Calculated properties

MgSb<sub>2</sub>Te<sub>4</sub> (#166) (carriers: holes, per-atom: 0.05) was studied in r²SCAN, where its r2SCAN superconducting transition temperature at a doping of 0.05 holes per atom equals 0.0 K, its r2SCAN superconducting transition temperature from anisotropic theory with 0.05 holes per atom equals 0.1 K, its EPC constant λ at a p-type doping level of 0.05 holes/atom (r2SCAN) equals 0.33 and its logarithmic average phonon frequency ω<sub>log</sub> at 0.05 holes per atom in r2SCAN equals 9.1 meV. Li<sub>2</sub>Sn<sub>2</sub>Te<sub>3</sub> (#166) (carriers: holes, per-atom: 0.05) was studied in r²SCAN, where its r2SCAN superconducting transition temperature at a doping of 0.05 holes per atom equals 3.3 K, its r2SCAN superconducting transition temperature from anisotropic theory with 0.05 holes per atom equals 3.5 K, its EPC constant λ at a p-type doping level of 0.05 holes/atom (r2SCAN) equals 0.74 and its logarithmic average phonon frequency ω<sub>log</sub> at 0.05 holes per atom in r2SCAN equals 7.8 meV. Within r²SCAN, AgBiSnS<sub>3</sub> (#156) (carriers: holes, per-atom: 0.05) (remark: the doped crystal may be unstable) is found to have a r2SCAN superconducting transition temperature at a doping of 0.05 holes per atom of 12.6 K, a r2SCAN superconducting transition temperature from anisotropic theory with 0.05 holes per atom of 13.6 K, an EPC constant λ at a p-type doping level of 0.05 holes/atom (r2SCAN) of 1.34 and a logarithmic average phonon frequency ω<sub>log</sub> at 0.05 holes per atom in r2SCAN of 9.8 meV. Within r²SCAN, RhAsTe (#198) (carriers: holes, per-atom: 0.05) is found to have a r2SCAN superconducting transition temperature at a doping of 0.05 holes per atom of 4.6 K, a r2SCAN superconducting transition temperature from anisotropic theory with 0.05 holes per atom of 5.0 K, an EPC constant λ at a p-type doping level of 0.05 holes/atom (r2SCAN) of 0.61 and a logarithmic average phonon frequency ω<sub>log</sub> at 0.05 holes per atom in r2SCAN of 17.8 meV. Within r²SCAN, Ge2TeSe (R3m) (carriers: holes, per-atom: 0.05) is found to have a r2SCAN superconducting transition temperature at a doping of 0.05 holes per atom of 0.2 K, a r2SCAN superconducting transition temperature from anisotropic theory with 0.05 holes per atom of 0.2 K, an EPC constant λ at a p-type doping level of 0.05 holes/atom (r2SCAN) of 0.35 and a logarithmic average phonon frequency ω<sub>log</sub> at 0.05 holes per atom in r2SCAN of 9.3 meV. Within r²SCAN, 3C-SiC (F-43m) (carriers: holes, per-atom: 0.05) is found to have a r2SCAN superconducting transition temperature at a doping of 0.05 holes per atom of 0.2 K, a r2SCAN superconducting transition temperature from anisotropic theory with 0.05 holes per atom of 0.2 K, an EPC constant λ at a p-type doping level of 0.05 holes/atom (r2SCAN) of 0.29 and a logarithmic average phonon frequency ω<sub>log</sub> at 0.05 holes per atom in r2SCAN of 61.7 meV. Measurements on SiC (3C, F-43m) find a superconducting temperature of 1.4 K (heavily boron-doped bulk, effective B concentration above 1e21 cm-3, approximate). Within r²SCAN, HgSnSe2 (P3m1) (carriers: holes, per-atom: 0.05) is found to have a r2SCAN superconducting transition temperature at a doping of 0.05 holes per atom of 1.9 K, a r2SCAN superconducting transition temperature from anisotropic theory with 0.05 holes per atom of 2.0 K, an EPC constant λ at a p-type doping level of 0.05 holes/atom (r2SCAN) of 0.59 and a logarithmic average phonon frequency ω<sub>log</sub> at 0.05 holes per atom in r2SCAN of 8.4 meV. Within r²SCAN, PbAs<sub>2</sub>Te<sub>4</sub> (#11) (carriers: holes, per-atom: 0.05) is found to have a r2SCAN superconducting transition temperature at a doping of 0.05 holes per atom of 1.6 K, a r2SCAN superconducting transition temperature from anisotropic theory with 0.05 holes per atom of 1.7 K, an EPC constant λ at a p-type doping level of 0.05 holes/atom (r2SCAN) of 0.59 and a logarithmic average phonon frequency ω<sub>log</sub> at 0.05 holes per atom in r2SCAN of 7.1 meV.